Task: estimate the DFT (r2SCAN) result for H trapped at a vacancy of Si in Ti5Si3 (P63/mcm) (remark: not checked against measurements).
Answer: log₁₀ c_v for 50% H trapping at 100 °C (c_v in vacancies per host atom) -5.8, log₁₀ c_v for 50% H trapping at 400 °C (c_v in vacancies per host atom) -3.6 and log₁₀ c_v for 50% H trapping at 800 °C (c_v in vacancies per host atom) -2.6

Q: What does DFT (r2SCAN) give for H bound to the N vacancy in Ta4N3 (I4/mmm, #139) (energetically most favorable N site) (remark: not checked against measurements; a site further from the vacancy may bind it more)?
A: The log₁₀ c_v for 50% H trapping at 100 °C (c_v in vacancies per host atom) is -1.1, the log₁₀ c_v for 50% H trapping at 400 °C (c_v in vacancies per host atom) is -0.8 and the log₁₀ c_v for 50% H trapping at 800 °C (c_v in vacancies per host atom) is -0.7.

Q: What does DFT (r2SCAN) give for H bound to the Si vacancy in MoSi2 (I4/mmm, #139) (remark: not checked against measurements)?
A: The log₁₀ c_v for 50% H trapping at 100 °C (c_v in vacancies per host atom) is -23.1, the log₁₀ c_v for 50% H trapping at 400 °C (c_v in vacancies per host atom) is -13.1 and the log₁₀ c_v for 50% H trapping at 800 °C (c_v in vacancies per host atom) is -8.5.